Within r2SCAN, MoN in P63/mmc is found to have a density of states within about 0.4 eV of the Fermi energy of 0.381 states/eV per atom.
MoReS3Se in P3m1, trigonal was studied in PBE+D3(BJ) (remark: doubtful: the cell's symmetry or starting geometry may have kept it from a lower structure), where its density of states within about 0.4 eV of the Fermi energy equals 0.378 states/eV per atom.
V in Im-3m, cubic was studied in PBEsol, where its density of states within about 0.4 eV of the Fermi energy equals 1.629 states/eV per atom.
Within PBE, Li2Si in R-3m is found to have a density of states within about 0.4 eV of the Fermi energy of 0.182 states/eV per atom.
Within r²SCAN+rVV10, ZrMoS4 in Pmma, orthorhombic is found to have a density of states within about 0.4 eV of the Fermi energy of 0.500 states/eV per atom.
Within LDA, a Fe_Ni center (site 2 of 2) in CoNi3Si8 in Pmmm, orthorhombic (1/6 substitution) (remark: doubtful) is found to have a density of states within about 0.4 eV of the Fermi energy of 0.198 states/eV per atom.
HfTh3Pd12 in P-3m1 was studied in r²SCAN+D3(BJ)-ATM, where its density of states within about 0.4 eV of the Fermi energy equals 0.213 states/eV per atom.
Within PBEsol, a V_Ga (q = 0) center (site 1 of 2) in a sheet of GeGa2Te4 (calculated in a cell of 28 atoms) is found to have a density of states within about 0.4 eV of the Fermi energy of 0.437 states/eV per atom.
A Zn_Cu center in hcp Cu (biaxial ε_∥ = -1.2% on (0001), 4.17% Zn) was studied in PBE, where its density of states within about 0.4 eV of the Fermi energy equals 0.329 states/eV per atom.
A Si_Tl center in Li4La2TlIn in R-3m, rhombohedral (1/4 substitution) was studied in PBE, where its density of states within about 0.4 eV of the Fermi energy equals 0.352 states/eV per atom.
A V_Fe (q = 0) center in NbFeB in P31m, trigonal (calculated in a cell of 27 atoms) was studied in PBEsol, where its density of states within about 0.4 eV of the Fermi energy equals 0.581 states/eV per atom, its spin polarisation of the electronic states near the Fermi level equals -0.39 % and its highest spin moment of any atom equals 0.883 μ_B.
A V_Si (q = 0) center (4-fold site) in ordered Ge0.5SiSn0.5C in P3m1, trigonal (calculated in a cell of 24 atoms) was studied in PBEsol, where its density of states within about 0.4 eV of the Fermi energy equals 0.197 states/eV per atom.
Within r2SCAN, a Sb_Ta center in TaWN2 in Pmm2, orthorhombic (1/8 substitution) is found to have a density of states within about 0.4 eV of the Fermi energy of 0.310 states/eV per atom.
Within BLYP, a P_S center in a sheet of Nb2CS2 (25% P doping) is found to have a density of states within about 0.4 eV of the Fermi energy of 0.360 states/eV per atom.
An In_Cu center in Ba2LaCu2TaO8 in P4/mmm, tetragonal (1/4 substitution) was studied in LAK, where its density of states within about 0.4 eV of the Fermi energy equals 0.104 states/eV per atom.
An isolated sheet of PtSe2 was studied in WC (remark: doubtful: the average over energy may be far from the value at the Fermi level itself, and can even change the other way), where its density of states within about 0.4 eV of the Fermi energy equals 0.012 states/eV per atom.
A V_Ti (q = 0) center in ordered Hf0.5Ti0.5B2 in P6/mmm, hexagonal (calculated in a cell of 24 atoms) was studied in r2SCAN, where its density of states within about 0.4 eV of the Fermi energy equals 0.159 states/eV per atom.
A Ni_Pd center in PtPdSi in I-4m2, tetragonal (1/8 substitution) was studied in PBE, where its density of states within about 0.4 eV of the Fermi energy equals 0.423 states/eV per atom.
Hf3ZrSe2S2Te4 in Cm was studied in LDA, where its density of states within about 0.4 eV of the Fermi energy equals 0.227 states/eV per atom.
Nb was studied in r2SCAN, where its density of states within about 0.4 eV of the Fermi energy equals 1.395 states/eV per atom.
Within PBEsol, W substituting for Ti (site 1 of 2) in TaTiNb2C2 in P3m1 (25% W) is found to have a density of states within about 0.4 eV of the Fermi energy of 0.525 states/eV per atom.
Within LDA, a V_Si (q = 0) center (next to 3 Ge and 1 Sn) in SnGeSi in P3m1, trigonal (calculated in a cell of 24 atoms) is found to have a density of states within about 0.4 eV of the Fermi energy of 0.236 states/eV per atom.
K in Fm-3m was studied in PBE, where its density of states within about 0.4 eV of the Fermi energy equals 0.807 states/eV per atom, its free-carrier plasma energy averaged over all directions equals 4.167 eV and its direction-averaged ρλ equals 22.36 10⁻¹⁶ Ω m². In the lab, K (bcc, Im-3m) shows a plasma energy of 3.72 eV (optical).
A V_Si (q = 0) center in fluorite-type CoSi2 in Fm-3m, cubic (calculated in a cell of 24 atoms) was studied in PBEsol, where its density of states within about 0.4 eV of the Fermi energy equals 0.454 states/eV per atom.